With ωB97M-V//ωB97X-D3(BJ), we obtain for gaseous ZrF4(CO) (name: carbonyltetrafluorozirconium) a F 2p character of the vertically ionized orbital of 70 %, a C 2s character of the vertically ionized orbital of 17 %, a C 2p character of the vertically ionized orbital of 8 % and a √⟨r²⟩ of the orbital emptied upon vertical ionization of 2.0 Å.

Calculations on gaseous ClF3 (name: chlorine trifluoride) with ωB97M-V//ωB97X-D3(BJ) yield a F 2p character of the vertically ionized orbital of 52 %, a Cl 3p character of the vertically ionized orbital of 48 % and a √⟨r²⟩ of the orbital emptied upon vertical ionization of 1.5 Å.